crystal & space group & case & theory & calculated energy gap [eV] \\
\hline
SnCa3Sr3S8 & #166 & -1.5% uniaxial strain along [11-20] & r²SCAN & 1.45 \\
ordered SnS1.5Se0.5 & #31 & - & r2SCAN+rVV10 & 1.18 \\